Simulation summary

Q: What does HSE06 give for MnAsO4 [P21/c]?
A: The calculated energy band gap is 2.89 eV.

Q: What does r2SCAN+rVV10 give for C2P4O4S4F4 [P2/c]?
A: The effective mass of electrons is 2.80 m₀.

Q: What does r2SCAN give for Rh3AgCa2O8 [R3m]?
A: The spacing between the uppermost valence band and the next one of like spin is 0.00 eV.

Task: estimate the r2SCAN+U shifted to the HSE06 gap result for Mn3Sr4O10 [Cmce].
Answer: direct-transition absorption onset at α = 1 × 10⁴ cm⁻¹ 3.79 eV, calculated absorption onset energy minus bandgap 0.01 eV, direct-transition absorption onset at α = 10 × 10⁴ cm⁻¹ 3.86 eV, α_direct at λ = 589 nm 0.00 per μm and maximum theoretical PV efficiency for a 0.5-micrometer-thick absorber (direct absorption only) 0.3 %

Task: estimate the HSE06 result for IrRhSrSi2 [I-4m2].
Answer: calculated energy band gap 0.00 eV

Q: What does r2SCAN give for Mg3La6N [R-3m]?
A: The average Bader volume of La is 32.8 Å^3, the average Bader volume of Mg is 30.7 Å^3 and the average Bader volume of N is 14.1 Å^3.

Task: estimate the r2SCAN result for SnCo3Mg2 [R-3m].
Answer: average Bader volume of Mg 6.1 Å^3, average Bader volume of Co 18.6 Å^3 and average Bader volume of Sn 25.2 Å^3

Task: estimate the r2SCAN+rVV10 result for francisite-type BiCu3O8Se2I.
Answer: effective electron mass in the a direction 1.1 m₀, electron effective mass along b 1.4 m₀ and electron effective mass along c 4.3 m₀